DFT results

When ZnO (P63mc) is measured, the hole mass is 0.59 m_e (overall value). Within PBE+U, zincite (ZnO) is found to have a harmonic average of the effective mass of holes over crystal directions of 0.612 m0.
TaVMoO₈ (#8) (-1% uniaxial strain along [001]) was studied in r²SCAN, where its average electron effective mass equals 1.21 m0.
Within revPBE, a free-standing 2D crystal of P (-1.6% biaxial strain in its plane) is found to have a strain energy E_s of 4.917 meV per atom and an avg. in-plane σ_2D (tension > 0) of -1.291 N/m.
Experimentally, unstrained InGaO3 (β-Ga2O3 type, C2/m) has a band gap of 3.3 eV (approximate). InGaO₃ (#161) (+1.6% uniaxial strain along [11-20]) was studied in vdW-DF-cx, where its calculated direct band gap equals 1.690 eV.
Pb₂SiSe₄ (#14) (+2% uniaxial strain along [001]) was studied in HSE06@PBE, where its calculated direct band gap equals 2.294 eV.
Within PBEsol, MgS (#129) (at 2 GPa) is found to have a calculated band-gap energy of 1.95 eV.
ordered Sc₀.₅In₀.₅N (#123) (-0.5% uniaxial strain along [110]) was studied in GW (G0W0 from PBE), where its calculated band-gap energy equals 0.95 eV.
Within PBE, SrHfO₃ (#74) (+1.5% biaxial strain in the (001) plane) is found to have a strain energy E_s of 5.265 meV per atom and a ⟨σ_∥⟩ (tension positive) of 4.070 GPa.
Within PBE, NbMo2 (I4/mmm) (remark: without LO-TO splitting) is found to have a highest optical phonon frequency at Γ of 255 cm^-1.
Within MACE-MPA-0 (machine-learned potential), ordered CoNiSi₀.₅Ge₁.₅ (#6) (-1% uniaxial strain along [010]) is found to have a mean atomic volume of 13.0 Å³/atom.
Ti₂CN (#166) (+2% biaxial strain in the (0001) plane) was studied in PET-OMAD-S (machine-learned potential), where its strain energy E_s equals 11.91 meV per atom and its ⟨σ_∥⟩ (tension positive) equals 9.629 GPa.
Within PET-OMat-S (machine-learned potential), TiCo₂Be (#225) is found to have a mean atomic volume of 10.9 Å³/atom.